First-principles data

Compound	System	Theory	Remark	Increase in resistance-area product over the clean boundary [fΩ m²]	Resistance–area product (RA) [fΩ m²]	Mean reflection coefficient for electrons [%]	Areal Landauer conductance [×10¹⁵ S/m²]
W at the Σ3 (112)[1-10] symmetric tilt grain boundary (coherent twin) in bcc Mo	substituting for Mo, 8.22 solute atoms per nm²	LAK + Landauer transport	the same calculation in r2SCAN missed its lab check on pure metals' clean boundaries; the solute hardly binds there; the solute's site lies off the boundary plane; may not be converged	0.069	0.745	46.2	0.6199